Computed values

Calculations on an In atom (bonded to 6 O; to 5 O without the defect; 2.91 Å from the defect) at interstitial H (charge -1; as a hydroxyl; nearest metals Zn at 2.1 Å, Ga at 2.4 Å, In at 2.5 Å, Zn at 2.6 Å and Zn at 2.7 Å) in InGaZnO4 (amorphous) with LAK on r2SCAN geometries (remark: such values missed their lab check, which had only other elements; a learned potential made the glass; metals trap two of the electrons, and in HSE06 such forms are almost never as stable as charge +1; includes a lasting rearrangement of the glass) yield a quadrupole coupling constant C_Q of ¹¹⁵In of 192 MHz.
Calculations on a Si atom (bonded to 2 Si at 2.35 to 2.40 Å and 1 Ge at 2.38 Å; 0.0 Å from the defect's centre; 0.8 Å into the Si0.5Ge0.5 from the interface) at a Si dangling bond (backed by two Si and one Ge) (charge 0; spin moment 1 μB; 0.8 Å into the Si0.5Ge0.5 from the interface) in a stack of SiO2 on Si0.5Ge0.5(001) biaxially strained to the Si lattice constant with HSE06 (remark: one small model of the interface; the alloy is an ordered stand-in) yield a ground-state intrinsic atomic orbital (IAO) charge on the silicon atom of 0.01 e.
Calculations on an O atom (bonded to 1 In and 2 Ga; 3.09 Å from the defect) at interstitial H (charge -1; as H on metal; nearest metals In at 1.7 Å, In at 3.1 Å, In at 3.3 Å, Ga at 3.6 Å and Zn at 3.7 Å) in amorphous InGaZnO_x (In/Ga/Zn molar ratio 3/1/2) with r2SCAN (remark: such values missed their lab check; a learned potential made the glass; usually not the lowest form at this charge) yield a ¹⁷O C_Q of 5.17 MHz and an asymmetry ηQ of the quadrupole coupling tensor of 0.16.
With r2SCAN+rVV10, we obtain for one Ar atom in fluorinated silicate glass (SiOF) containing 7 at.% F (Si36F8O68 cell) (at one cell's limiting aperture, a ring window of 11 Si and 11 O atoms, centered 2.1 Å from the closest atom of the undeformed glass, nearest contact Ar–O 2.78 Å) (remark: the glass is a bond-switching model) a length of the jump through the saddle point of 8.4 Å, a maximum host-atom displacement between the endpoints of the migration step of 0.1 Å, a migration energy Em for that individual jump from its shallower side, computed with coarser settings of 0.82 eV and an activation energy for that single hop out of the deeper well (coarser computational settings) of 0.93 eV.
With rev-vdW-DF2, we obtain for Co(iPr-dad)2 adsorbed on Si-terminated CoSi2(111) precovered with 4.0 I per nm² (1.49 nm² cell, iPr-dad: 1,4-diisopropyl-1,4-diazabutadiene) (remark: this method missed its lab check on clean surfaces) a binding energy to the surface (negative if bound) of -1.31 eV and an adsorption energy difference from the bare surface (positive if weaker) of 0.19 eV.
With rev-vdW-DF2, we obtain for the reaction AlHBr2* → AlBr2* + H* on W(110) a transition-state Al–H bond length for the bond being broken of 2.16 Å, a TS imaginary mode frequency with a frozen slab (absolute value) of 616 cm-1, a net QTAIM charge on the adsorbate in the transition state of -0.14 e and an E_ZPE(TS) − E_ZPE(IS) of -0.07 eV.
With PBEsol, we obtain for the Cr_Ge defect in zinc-blende Ge0.5Si0.5 (chemically ordered model, uncharged defect, 2 unpaired e⁻) (remark: from a small supercell, whose images affect the defect strongly) an on-site IFC of Cr (isotropic) of 11.2 eV/Å².
Calculations on 6.25 cat.% La + 3.12 cat.% Si co-doped tetragonal Hf0.5Zr0.5O2 (P42/nmc) with compensating O vacancies on 1.56% of O sites (zero stress, one Zr15Hf14La2SiO63 special quasirandom structure (SQS)) with LDA (remark: not checked against measurements) yield a smallest of the three pseudocubic lattice parameters of 5.056 Å, a middle pseudocubic lattice parameter of 5.061 Å and a largest of the three pseudocubic cell lengths of 5.113 Å.
Calculations on the gas-phase dissociation SnCpMe3⁻ (rearranged) → SnCpMe2 + CH3⁻ with ωB97M-V//ωB97X-D3(BJ) (remark: not checked against measurements) yield a dissociation energy (T = 0 K) of 2.90 eV.
With r2SCAN + spin-orbit coupling + Boltzmann transport with a constant relaxation time, we obtain for Li2ZnGe (space group P63/mmc) (r2SCAN structure) (remark: the same calculation in r2SCAN missed its lab check on Hall coefficients for a constant mean free path; so anisotropic that a polycrystal's value can lie far from the mean) a low-field ordinary Hall constant at 295 K for a field applied along the a direction (positive if hole-like) of -33.3 ×10⁻¹⁰ m³/C, an ordinary Hall resistivity per unit field ρH/B at 295 K for weak B along c (negative for electron-like conduction) of 10.2 ×10⁻¹⁰ m³/C and a 295 K ordinary Hall coeff. (low field, avg. over directions, − for electrons, + for holes) of -18.8 ×10⁻¹⁰ m³/C.
With rev-vdW-DF2, we obtain for dissociation of I from adsorbed SiIOC(CH3)(CHC(CH3)(O)), leaving SiOC(CH3)(CHC(CH3)(O))* with I* also adsorbed, on the Co/Si-terminated (100) facet of CoSi (remark: this method missed its lab check; close to its periodic image, so may depend on the cell's size) a transition-state energy relative to the adsorbed reactant of 0.72 eV.
With HSE06, we obtain for the v_O defect in cubic Y2O3 (charge -1, spin 1/2, about C1 symmetry, nucleus: Y with 6 O at 2.25 to 2.34 Å, 3.85 Å from the atom with the most spin) a spin-up minus spin-down electron count in the atom's Voronoi cell of 0.075 electrons, a s-orbital spin population in the atom's PAW sphere of 0.003 electrons, a p-projected spin magnetization within the atom's PAW sphere of 0.007 electrons, a d-orbital spin population in the atom's PAW sphere of 0.042 electrons and a f-electron spin density integrated over the atomic PAW sphere of 0.002 electrons.
With detailed balance with unit sticking on optB88-vdW//rev-vdW-DF2, we obtain for adsorbed CH3F on Si-terminated C54-TiSi2(111) (remark: the same calculation in rev-vdW-DF2 missed its lab check on binding energies) a base-10 logarithm of the desorption rate constant in s⁻¹ at 200 °C of 11.9, a base-10 logarithm of the desorption rate constant in s⁻¹ at 300 °C of 12.1 and a base-10 logarithm of the desorption rate constant in s⁻¹ at 400 °C of 12.2.
Calculations on Os on Ga's site in wurtzite GaN (space group P63mc) (net spin 1 μB at charge +2 and 0 μB at charge +1) with HISS + one-dimensional multiphonon theory with HSE06 coupling (remark: from an extrapolated curve; other routes probably dominate; such values missed their lab check badly, and real capture can be far faster) yield a hole capture cross section by direct multiphonon emission at 300 K for the defect in charge state +1 of 1.7e-22 cm².
Calculations on the Y_B defect in zinc-blende BP with G₀W₀@r2SCAN + r2SCAN relaxation energies (remark: not converged with the cell's size; less sure for a partly filled d or f shell; not checked against measurements) yield a (2+/+) defect level above the top of the valence band of 0.32 eV.
Calculations on the gas-phase dissociation Ru(acac) → Ru + acac (acac: acetylacetonato) with r2SCAN-D4//ωB97X-D3(BJ) (remark: not checked against measurements; a ground state's spin is unsure; an atom's spin-orbit lowering may be too small) yield a D_0 of 3.41 eV.
With B3LYP-D4/C-PCM, we obtain for the first transition state in the aqueous cleavage of the B-O bond of B(OH)2-OSi(OH)3 (a cluster model of borosilicate glass) by NH3 (3 further explicit waters, etchant at 1 mol/L, associative path; at this point: B-N forms) a distance between the central B and the leaving O of 1.375 Å, an imaginary frequency magnitude of 64 cm-1, a r(B–N, forming) of 2.628 Å and an attack angle relative to the bond to the leaving group of 92 °.
Calculations on the Ir(111)/Pca2_1-HfO2(111)/Ir(111) junction in short circuit (tFE = 6 cation layers, Ir (fcc) strained to the FE, abrupt interfaces, single domain, P referenced to Fm-3m fluorite) with LDA on r2SCAN+rVV10 geometries (remark: the same calculation in r2SCAN+rVV10 missed its lab check; includes any change in the interface's bonding) yield a switching-induced shift of the electron injection barrier (P away from minus toward the electrode) of -0.13 eV.
Calculations on the reaction O-H* + Ti(NMe2)4 → O-Ti(NMe2)3* + HNMe2 (Ti(NMe2)4 = tetrakis(dimethylamido)titanium) on amorphous Al2O3 surface with an OH density of 7.2 nm⁻² (1.11 nm² surface unit cell) with rev-vdW-DF2//r2SCAN+rVV10 (remark: r2SCAN+rVV10 missed its lab check on barriers; one patch of a glass that a learned potential made; other bonds change too; the slab has a lower form) yield a transition-state energy relative to the adsorbed state of 0.35 eV and a transition-state level, with the zero of energy at the separated reactants of -0.99 eV.
Calculations on the reaction Ru(tmm)(CO)3* + O* → Ru(CH2C(CH)CH2)(CO)3* + OH* on Ru(0001) precovered with 5.0 O per nm² (1.59 nm² cell, tmm: trimethylenemethane) with RPBE//rev-vdW-DF2 yield an Ea relative to separately adsorbed reactants of 1.49 eV.
Calculations on (Al, V)-codoped t-HfO2 (P42/nmc) with dopants on 3.12% and 3.12% of cation sites, respectively (zero stress, one Hf30AlVO64 special quasirandom structure (SQS)) with LDA (remark: not checked against measurements; the tetragonal cell is distorted, and is tetragonal only on average) yield an orientationally averaged ε∞ of 5.23.
Calculations on CH4(ads) → CH3(ads) + H(ads) on ε-TaN(10-11) (N termination) with optB88-vdW//rev-vdW-DF2 (remark: the same calculation in rev-vdW-DF2 missed its lab check) yield a transition-state energy relative to the adsorbed reactant of 0.35 eV and an Ea,app (from the gas-phase reactant) of -0.11 eV.
Calculations on the removal of one surface atom as NH3(g) on surface formed by adsorbing HCl on bare AlN(10-10) at an areal density of 6.5 nm⁻² (surface unit cell of 0.93 nm²) with rev-vdW-DF2//r2SCAN+rVV10 (remark: not checked against measurements; an upper bound) yield a lowest removal energy found among the sites, with any ligands supplied by the surface of 4.43 eV.
Calculations on ZrCl4 adsorbed on α-cristobalite SiO2(101) with 4.9 single silanols per nm² (coverage 0.61 per nm², intact) with r2SCAN+rVV10 (remark: this method missed its lab check) yield a ΔE_ads (negative means binding) of -1.07 eV.